First-principles data

diamond cubic Si, complex formed by substitutional Au and the vanadium interstitial, charge -1, spin 3/2, about C3v symmetry, nucleus: Si with 3 Si at 2.34 to 2.35 Å, 1 Au at 2.46 Å and 1 V at 2.72 Å, 2.72 Å from the atom with the most spin, mean of 3 alike | DD-PBE0 on HSE06 geometries (remark: sensitive to the k-mesh) | spin density integrated over the atom's Voronoi cell: 0.009 electrons
baddeleyite-type HfO<sub>2</sub>, Si<sub>Hf</sub>–Sn<sub>Hf</sub>, charge -1, spin 1/2, about C1 symmetry, nucleus: Sn with 6 O at 2.05 to 2.44 Å, part of the defect and with the most spin | DD-PBE0 on HSE06 geometries (remark: this charge is never the stable one) | spin density integrated over the atom's Voronoi cell: 0.410 electrons
ZrHfO<sub>4</sub> in Pc, monoclinic, Al<sub>Hf</sub>–Ti<sub>Hf</sub>, polar orthorhombic phase, Hf and Zr in alternate (001) planes, charge -2, spin 1/2, about C1 symmetry, nucleus: Ti with 6 O at 1.98 to 2.19 Å, part of the defect and with the most spin | DD-PBE0 on HSE06 geometries | spin density integrated over the atom's Voronoi cell: 0.894 electrons
wurtzite AlN, Li<sub>Al</sub>–Sc<sub>Al</sub>, charge -1, spin 1/2, about Cs symmetry, nucleus: Sc with 5 N at 2.03 to 2.78 Å, part of the defect, 2.05 Å from the atom with the most spin | HSE06 | spin density integrated over the atom's Voronoi cell: 0.002 electrons | local s-channel spin population (PAW-sphere projection): -0.002 electrons | integrated p spin density inside the atomic PAW sphere: 0.001 electrons | d-orbital spin population in the atom's PAW sphere: 0.002 electrons
Ge-I, point defect Hg<sub>Ge</sub>, at the measured lattice, charge 0, spin 1, about C3v symmetry, nucleus: Ge with 3 Ge at 2.43 Å and 1 Hg at 2.50 Å, 2.5 Å from the atom with the most spin | PBEsol on HSE06 geometries (remark: the ground state is unsure; probably depends on the cell's size; sensitive to the k-mesh) | spin density integrated over the atom's Voronoi cell: 0.013 electrons
β-Si<sub>3</sub>N<sub>4</sub>, vanadium replacing Si, charge -2, spin 3/2, about Cs symmetry, nucleus: Si with 4 N at 1.63 to 1.76 Å, 2.95 Å from the atom with the most spin, mean of 2 alike | DD-PBE0 on HSE06 geometries | spin density integrated over the atom's Voronoi cell: 0.039 electrons
alpha-Al2O3 in R-3c, Y on Al's site next to interstitial O, charge +2, spin 1, about C1 symmetry, nucleus: Y with 8 O at 2.07 to 2.96 Å, part of the defect, 4.21 Å from the atom with the most spin | DD-PBE0 on HSE06 geometries | spin density integrated over the atom's Voronoi cell: 0.003 electrons
cubic InP in F-43m, cubic, point defect Fe<sub>In</sub>, charge -1, spin 2, about D2d symmetry, nucleus: In with 4 P at 2.54 to 2.57 Å, 4.12 Å from the atom with the most spin, mean of 4 alike | HSE06 | spin density integrated over the atom's Voronoi cell: 0.013 electrons | local s-channel spin population (PAW-sphere projection): 0.004 electrons | integrated p spin density inside the atomic PAW sphere: 0.008 electrons | d-orbital spin population in the atom's PAW sphere: 0.002 electrons
tetragonal rutile SnO<sub>2</sub>, Al<sub>Sn</sub>–In<sub>Sn</sub>, charge -1, spin 1/2, about Cs symmetry, nucleus: Sn with 6 O at 2.05 to 2.07 Å, 4.83 Å from the atom with the most spin | r2SCAN on HSE06 geometries | spin density integrated over the atom's Voronoi cell: -0.001 electrons
4H-SiC in P6<sub>3</sub>mc, hexagonal, Mg<sub>Si</sub>–F<sub>i</sub>, 4H polytype, charge 0, spin 1/2, on the quasi-cubic site of Si, about Cs symmetry, nucleus: Si with 4 C at 1.85 to 1.90 Å, 1.85 Å from the atom with the most spin, mean of 2 alike | r2SCAN on HSE06 geometries | spin density integrated over the atom's Voronoi cell: -0.003 electrons
cubic Y<sub>2</sub>O<sub>3</sub>, Zr<sub>Y</sub>–O<sub>i</sub>, charge 0, spin 1/2, on the Y site with 6 O at a mean 2.28 Å, about C1 symmetry, nucleus: Y with 6 O at 2.25 to 2.30 Å, 4.15 Å from the atom with the most spin | HSE06 (remark: this charge is never the stable one) | spin density integrated over the atom's Voronoi cell: 0.004 electrons | integrated p spin density inside the atomic PAW sphere: 0.006 electrons | d-orbital spin population in the atom's PAW sphere: 0.003 electrons | f-orbital spin population in the atom's PAW sphere: 0.002 electrons
monoclinic ZrO<sub>2</sub> in P2<sub>1</sub>/c, monoclinic, La<sub>Zr</sub>–Nb<sub>Zr</sub>, charge -1, spin 1/2, about C1 symmetry, nucleus: La with 7 O at 2.27 to 2.45 Å, part of the defect, 3.37 Å from the atom with the most spin | r2SCAN on HSE06 geometries | spin density integrated over the atom's Voronoi cell: 0.002 electrons
zinc-blende GaP in F-43m, Tc on Ga's site, charge -1, spin 1/2, about C3v symmetry, nucleus: P with 1 Tc at 2.33 Å and 3 Ga at 2.34 Å, 2.33 Å from the atom with the most spin | HSE06 | spin density integrated over the atom's Voronoi cell: 0.068 electrons | local s-channel spin population (PAW-sphere projection): 0.002 electrons | integrated p spin density inside the atomic PAW sphere: 0.017 electrons | d-orbital spin population in the atom's PAW sphere: 0.003 electrons
Si2N2O in Cmc21, Bi on Si's site, charge -2, spin 1/2, about C1 symmetry, nucleus: Si with 1 O at 1.63 Å and 3 N at 1.64 to 1.79 Å, 2.95 Å from the atom with the most spin | r2SCAN on HSE06 geometries (remark: this charge is never the stable one) | spin density integrated over the atom's Voronoi cell: 0.006 electrons
ZrSiO<sub>4</sub> in I4<sub>1</sub>/amd, tetragonal, point defect P<sub>Si</sub>, charge -2, spin 1/2, about C1 symmetry, nucleus: Si with 4 O at 1.66 to 1.74 Å and 1 P at 2.45 Å, 2.45 Å from the atom with the most spin | PBEsol on HSE06 geometries (remark: this charge is never the stable one) | spin density integrated over the atom's Voronoi cell: 0.034 electrons
zincblende GaAs, C<sub>As</sub>–Ga<sub>As</sub>, charge 0, spin 1/2, about Cs symmetry, nucleus: Ga with 4 As at 2.45 to 2.46 Å, 6.17 Å from the atom with the most spin, mean of 2 alike | PBEsol on HSE06 geometries (remark: probably depends on the cell's size) | spin density integrated over the atom's Voronoi cell: 0.017 electrons
cubic diamond (C), V<sub>C</sub>–V<sub>C</sub>, charge -1, spin 1/2, about Cs symmetry, nucleus: C with 3 C at 1.50 Å, with the most spin, mean of 2 alike | r2SCAN on HSE06 geometries (remark: may be spin-contaminated) | spin density integrated over the atom's Voronoi cell: 0.506 electrons
hexagonal La<sub>2</sub>O<sub>3</sub> in P-3m1, trigonal, Zr<sub>La</sub>–O<sub>i</sub>, charge +2, spin 1/2, about C1 symmetry, nucleus: La with 8 O at 2.30 to 2.88 Å, 2.88 Å from the atom with the most spin | PBEsol on HSE06 geometries | spin density integrated over the atom's Voronoi cell: -0.002 electrons
HfSiO4 in I41/amd, Ti on Hf's site next to Y on Hf's site, charge 0, spin 1/2, about C1 symmetry, nucleus: Y with 8 O at 2.20 to 2.43 Å, part of the defect, 2.33 Å from the atom with the most spin | PBEsol on HSE06 geometries | spin density integrated over the atom's Voronoi cell: 0.000 electrons
wurtzite GaN, Zn<sub>Ga</sub>–F<sub>i</sub>, charge -1, spin 1/2, about Cs symmetry, nucleus: F with 1 Zn at 1.96 Å, 1 N at 2.19 Å and 2 Ga at 2.20 Å, part of the defect, 2.19 Å from the atom with the most spin | HSE06 | spin density integrated over the atom's Voronoi cell: 0.069 electrons | local s-channel spin population (PAW-sphere projection): 0.003 electrons | integrated p spin density inside the atomic PAW sphere: 0.063 electrons
α-quartz SiO<sub>2</sub>, Sn<sub>Si</sub>–Cu<sub>i</sub>, charge +2, spin 1/2, about C1 symmetry, nucleus: Cu with 4 O at 1.87 to 2.22 Å, part of the defect and with the most spin | HSE06 | spin density integrated over the atom's Voronoi cell: 0.782 electrons | local s-channel spin population (PAW-sphere projection): 0.021 electrons | integrated p spin density inside the atomic PAW sphere: -0.001 electrons | d-orbital spin population in the atom's PAW sphere: 0.763 electrons